The (11-20) face of hexagonal ordered Ba₀.₅Ca₀.₅As in P-6m2, #187 (11.8 Å thick film) was studied in HISS+SOC, where its calculated band gap equals 0.39 eV.